First-principles data

Be4CdMgTe6 [P3, trigonal]; optPBE-vdW; average volume per atom 27 A^3/atom